Simulation summary

ZrSe3 (zirconium selenide) (space group P2_1/m), substitutional iron impurity at the zirconium site (Fe_Zr), substituted fraction x = 1/8 by r2SCAN meta-GGA (remark: doubtful: it includes the strain energy of another functional's geometry) => substitution energy 4.92 eV